formula, symmetry, functional, remark, result
CaNi4Mn3O8, R-3m, r2SCAN, -, "maximum on-site magnetic moment 4.11 Bohr magnetons; μ0M 0.36 T; lowest energy among non-FM spin configurations, referenced to FM -117 meV per magnetic atom"
MnFeInO4, R3m, r²SCAN+U, -, "maximum on-site magnetic moment 4.02 Bohr magnetons; μ0M 0.00 T; lowest energy among non-FM spin configurations, referenced to FM -158 meV per magnetic atom"
CoPtO3, R-3, r²SCAN+U, -, "maximum on-site magnetic moment 2.55 Bohr magnetons; μ0M 0.00 T; lowest energy among non-FM spin configurations, referenced to FM -5 meV per magnetic atom"
Mn5TeO8, R-3m, r²SCAN+U, -, "maximum on-site magnetic moment 4.10 Bohr magnetons; μ0M 0.33 T; lowest energy among non-FM spin configurations, referenced to FM -46 meV per magnetic atom"
CdFe2SiO6, P-1, PBE, -, "maximum on-site magnetic moment 3.43 Bohr magnetons; μ0M 0.00 T; lowest energy among non-FM spin configurations, referenced to FM -331 meV per magnetic atom"
FeZn3, P63/mmc, r2SCAN, -, "maximum on-site magnetic moment 2.72 Bohr magnetons; μ0M 0.00 T; magnitude of the spin polarisation P at the Fermi energy 0.0 %; lowest energy among non-FM spin configurations, referenced to FM -23 meV per magnetic atom"
Na5Fe6Ge2As4, Cmm2, r2SCAN, -, "maximum on-site magnetic moment 2.93 Bohr magnetons; μ0M 0.00 T; magnitude of the spin polarisation P at the Fermi energy 0.0 %; lowest energy among non-FM spin configurations, referenced to FM -254 meV per magnetic atom"
Mn2O(SO4), I41/amd, r2SCAN, -, "maximum on-site magnetic moment 4.09 Bohr magnetons; μ0M 0.00 T; lowest energy among non-FM spin configurations, referenced to FM -96 meV per magnetic atom"
Na10Mn13P12, P4mm, r2SCAN, the magnetic order is undecided, "maximum on-site magnetic moment 4.13 Bohr magnetons; μ0M 0.09 T; magnitude of the spin polarisation P at the Fermi energy 14 %; lowest energy among non-FM spin configurations, referenced to FM -488 meV per magnetic atom"
NaTl2Fe3O6, P1, r2SCAN, -, "maximum on-site magnetic moment 3.54 Bohr magnetons; μ0M 0.00 T; lowest energy among non-FM spin configurations, referenced to FM -376 meV per magnetic atom"
Ni2MnTeO6, R3, r²SCAN+U, -, "maximum on-site magnetic moment 4.16 Bohr magnetons; μ0M 0.00 T; lowest energy among non-FM spin configurations, referenced to FM -21 meV per magnetic atom"
Gd2OS2, P21/c, r²SCAN+rVV10, -, "maximum on-site magnetic moment 6.86 Bohr magnetons; μ0M 0.00 T; lowest energy among non-FM spin configurations, referenced to FM -4 meV per magnetic atom"
EuAlO2F, P4/mmm, r2SCAN, -, "maximum on-site magnetic moment 6.83 Bohr magnetons; μ0M 1.49 T; lowest energy among non-FM spin configurations, referenced to FM 7 meV per magnetic atom"
AgAuF9, Cm, PBE, -, "maximum on-site magnetic moment 0.22 Bohr magnetons; μ0M 0.06 T; magnitude of the spin polarisation P at the Fermi energy 95 %; lowest energy among non-FM spin configurations, referenced to FM 3 meV per magnetic atom"
LaMnPt, Pnma, r2SCAN, -, "maximum on-site magnetic moment 4.13 Bohr magnetons; μ0M 0.00 T; magnitude of the spin polarisation P at the Fermi energy 0.0 %; lowest energy among non-FM spin configurations, referenced to FM -11 meV per magnetic atom"
LiMnAuAl, F-43m, r2SCAN, -, "maximum on-site magnetic moment 4.03 Bohr magnetons; μ0M 0.78 T; magnitude of the spin polarisation P at the Fermi energy 65 %; lowest energy among non-FM spin configurations, referenced to FM 168.1 meV per magnetic atom"
Hf2CuAl3, R-3m, r2SCAN, -, "maximum on-site magnetic moment 0.18 Bohr magnetons; μ0M 0.07 T; magnitude of the spin polarisation P at the Fermi energy 17 %; lowest energy among non-FM spin configurations, referenced to FM 3 meV per magnetic atom"
Li2CrMoS4, P2/m, r2SCAN, -, maximum on-site magnetic moment 2.69 Bohr magnetons; μ0M 0.00 T
EuGaHF4, P4/nmm, r²SCAN+rVV10, the magnetic order is undecided, "maximum on-site magnetic moment 6.78 Bohr magnetons; μ0M 0.80 T; lowest energy among non-FM spin configurations, referenced to FM 0.0 meV per magnetic atom"
LiLa2NiO5, Cmcm, r2SCAN, the magnetic order is undecided, "maximum on-site magnetic moment 0.85 Bohr magnetons; μ0M 0.11 T; magnitude of the spin polarisation P at the Fermi energy 100 %; lowest energy among non-FM spin configurations, referenced to FM 2.6 meV per magnetic atom"
Li4U3Bi4, P-3m1, PBE, -, "maximum on-site magnetic moment 2.86 Bohr magnetons; μ0M 0.00 T; magnitude of the spin polarisation P at the Fermi energy 0.0 %; lowest energy among non-FM spin configurations, referenced to FM 0.0 meV per magnetic atom"
Sr2TaMoO6, I4/m, r²SCAN+U, -, "maximum on-site magnetic moment 1.66 Bohr magnetons; μ0M 0.00 T; lowest energy among non-FM spin configurations, referenced to FM -46.5 meV per magnetic atom"
Y12Ni5Ga2, Imm2, r2SCAN, -, "maximum on-site magnetic moment 0.15 Bohr magnetons; μ0M 0.02 T; magnitude of the spin polarisation P at the Fermi energy 6 %; lowest energy among non-FM spin configurations, referenced to FM 10 meV per magnetic atom"
SmMnC2, Amm2, r2SCAN, 4f moments left out, "maximum on-site magnetic moment 2.58 Bohr magnetons; μ0M 0.54 T; magnitude of the spin polarisation P at the Fermi energy 10 %; lowest energy among non-FM spin configurations, referenced to FM 27 meV per magnetic atom"